First-principles data

Calculations on YZn12 in #139 with r2SCAN yield a plasma frequency along the a axis of 5.1 eV and a Drude plasma energy ħω_p in the c direction of 7.2 eV.